DFT results

Formula & Space group & Method & Result \\
\hline
Cu2NiSn & P4/mmm & PBEsol & a-axis length 3.699 Å; lattice constant c 3.878 Å; ρ 9.531 g/cm3; average nearest-neighbor distance ⟨dNN⟩ 2.615 Å \\
trigonal Zn6SSeTe4 & P3m1, No. 156 & r²SCAN & computed minimum direct band gap 1.010 eV \\